Simulation summary

When HfZr3O (P-1, No. 2) is calculated with r²SCAN, the G-modulus is 66 GPa and the elastic modulus (E) is 170 GPa.
When the (100) surface of Zn2NiSeO6 (C2/c) is calculated with r2SCAN+U, the ionization potential is 6.62 eV.
We ran phonons at Γ and the response to a field (r2SCAN) on CuZn2AlS4 (I-42m, No. 121) and found that its ε_static as supplied to AMSET is 8.3 and its effective polar phonon energy is 43 meV.
We ran ensemble Monte Carlo (on r2SCAN's valleys corrected by HSE06) on YAlSe3 (Pm, No. 6) and found that its Monte Carlo electron mobility along the field is 91 cm2/V·s, its average carrier energy for electrons under a 100 kV/cm applied field is 0.068 eV, its average electron transit velocity for the first 50 nm traveled in a 100 kV/cm field is 0.74 10⁷ cm/s and its v_drift (electrons, F = 100 kV/cm) is 0.77 10⁷ cm/s.
We ran r²SCAN on C-type GaP3O9 (remark: without LO-TO splitting) and found that its maximum zone-center phonon frequency (no LO-TO splitting) is 1340 1/cm.
We ran Boltzmann equation in the hybrid HSE06, with Tb's mass set to 88.9 on huntite-type TbGa3(BO3)4 (temperature: 300, mass of: Tb, mass: 88.9) and found that its wave-like tunneling fraction of κL at room temperature from the HSE06 Boltzmann transport equation with one element's atomic mass altered is 11.25 %, its four-phonon scattering fraction for heat-carrying phonons at room temperature (BTE, HSE06, one element's mass changed) is 15.2 %, its κL-weighted median phonon MFP at room temperature (HSE06 BTE, one element's atomic mass modified) is 11.6 nm, its a-axis lattice thermal conductivity at room temperature (BTE, HSE06, atomic mass of one element modified) is 4.47 W m⁻¹ K⁻¹, its lattice thermal conductivity along the b axis at room temperature from the Boltzmann transport equation in HSE06 with the atomic mass of one element changed is 4.47 W m⁻¹ K⁻¹ and its κ_lat,c (300 K, BTE, HSE06, mass substitution on one element) is 6.30 W m⁻¹ K⁻¹.
We ran Boltzmann equation in r2SCAN, with Te's mass set to 79 on Cu2BeSiTe4 (I-42m, No. 121) (temperature: 300, mass of: Te, mass: 79.0) and found that its coherence fraction κC/(κP + κC) at room temperature from r2SCAN BTE calculations with one element's mass modified is 0.83 %, its four-phonon contribution to the total scattering rate of heat-carrying phonons at room temperature with one element's mass modified (BTE, r2SCAN) is 11.4 %, its phonon mean free path at 50% cumulative lattice thermal conductivity at room temperature (BTE, r2SCAN, one element's mass changed) is 140.5 nm, its a-axis lattice thermal conductivity κ_lat at room temperature with mass substitution on one element (r2SCAN, phonon BTE) is 12.63 W m⁻¹ K⁻¹, its phonon thermal conductivity along the b axis at room temperature from r²SCAN Boltzmann transport calculations with the mass of one atomic species modified is 12.63 W m⁻¹ K⁻¹ and its κL along c at room temperature (r2SCAN BTE, mass of one atomic species changed) is 9.05 W m⁻¹ K⁻¹.
We ran G0W0@r2SCAN on Hf3ZnN (Cmcm, No. 63) and found that its G0W0 band narrowing at the Fermi level (r2SCAN starting point) is 1 %, its r2SCAN+G0W0 occupied QP bandwidth is 7.85 eV and its G0W0 quasiparticle weight at the Fermi level (r2SCAN starting point) is 0.709.
When AgCu2SbS4 (I-42m, No. 121) is calculated with HSE, the volume per atom is 21.2 A^3/atom.
We ran HSE on Ca2NdTaO6 (P21) (remark: 4f moments left out) and found that its net magnetization is 0.00 μB/atom.
When a (10-10) slab of TiV3Ga2C2 (P3m1, No. 156) is calculated with r²SCAN, the surface energy γ is 2.06 J m-2.
When the (100) surface of La3AsO (Pm-3m) is calculated with r2SCAN+rVV10, the surface energy γ is 0.78 J m-2.